{"formula": "diffusion of the Si vacancy along the coincidence interface of tetragonal MoSi2(110) with Si-terminated 3C-SiC(111)", "case": "matched at 4:9 surface cells, rotated by 0.1°, SiC strained by -2% and -2.3%", "xc": "PBEsol", "remark": "the same calculation in r2SCAN missed its lab check; an idealized interface", "segregation energy from the same defect in bulk MoSi2 (negative if bound) [eV]": -0.49}
{"formula": "diffusion of the Si self-interstitial along the coincidence interface of tetragonal MoSi2(110) with Ta-terminated WC-type TaN(0001)", "case": "coincidence-site match of 4:9 surface cells, θ = 0.1°, TaN strain 2.8%, 2.5%", "xc": "RPBE", "remark": "the same calculation in r2SCAN missed its lab check; an idealized interface", "segregation energy from the same defect in bulk MoSi2 (negative if bound) [eV]": -1.90}
{"formula": "diffusion of the interstitial B along the (112)[1-10] symmetric tilt grain boundary in C11b MoSi2", "xc": "PBEsol", "remark": "not checked against measurements", "segregation energy from the same defect in bulk MoSi2 (negative if bound) [eV]": -1.48}